wurtzite ZnO in P63mc, Ag on Zn's site next to N on O's site, charge 0, spin 1, about C1 symmetry, nucleus: Zn with 3 O at 1.95 to 1.98 Å and 1 N at 1.97 Å, 1.97 Å from the atom with the most spin; r2SCAN on HSE06 geometries (remark: the ground state is unsure); ⁶⁷Zn electric quadrupole coupling e²qQ/h 6.09 MHz; site spin magnetisation (Voronoi-cell integration) 0.029 electrons